With PBEsol, we obtain for the (010) ordered LaGa0.5Al2.5 surface (space group Amm2) (13.2 Å film) a work function Φ of 3.5 eV.
Calculations on the (010) La6GeTe5 surface (space group C2/m) (6.7 Å film) with PBEsol yield a work function Φ of 2.9 eV.
Calculations on the (110) NbTi2CN2 surface (space group I4mm) (6.4 Å film) with PBEsol yield a work function Φ of 3.1 eV.
With r2SCAN-L, we obtain for the (001) surface of YRu4P2 (space group P42/mnm) (7.5 Å film) a work function Φ of 4.2 eV.